compound, space group, system, method, result
Sr2Mn2O5, Pbam, "(010) surface, ending in half a plane of O over O and Mn", r2SCAN+U, filled surface-state position with respect to the VB maximum 0.46 eV; empty surface state depth below E_C 0.34 eV; azimuthally averaged tensile surface stress -0.1 N/m
Y2ZnS4(110) surface, Pnma, terminated by 2 S over ZnS2, DFT (r2SCAN), filled surface-state position with respect to the VB maximum 0.38 eV; azimuthally averaged tensile surface stress 0.5 N/m
Sn3GeO8(010) surface, Immm, terminated by 2 O over Sn3GeO4, DFT (r2SCAN), filled surface-state position with respect to the VB maximum 0.65 eV; azimuthally averaged tensile surface stress 0.8 N/m
Ca3Mg2Cu2As4(10-11) surface, P-3m1, terminated by As over Ca, DFT (r2SCAN), filled surface-state position with respect to the VB maximum 0.14 eV; empty surface state depth below E_C 0.11 eV; azimuthally averaged tensile surface stress 0.1 N/m
Ca2MgMoO6(010) surface, P2_1/c, terminated by O over O, DFT (r2SCAN), filled surface-state position with respect to the VB maximum 0.75 eV; azimuthally averaged tensile surface stress -0.1 N/m
Tl2PtCl6(331) surface, Fm-3m, terminated by 2 Cl (out of TlCl3) over TlCl (out of TlCl3) and Pt, r2SCAN+rVV10, filled surface-state position with respect to the VB maximum 0.15 eV; azimuthally averaged tensile surface stress 0.1 N/m
SrZn(CO3)2, R-3, "(10-14) surface, ending in O over O and C", DFT (r2SCAN), filled surface-state position with respect to the VB maximum 0.21 eV; azimuthally averaged tensile surface stress 1.5 N/m
MnNbF6(110) surface, P-1, terminated by F over 2 F, r2SCAN+U, filled surface-state position with respect to the VB maximum 0.19 eV; azimuthally averaged tensile surface stress -0.1 N/m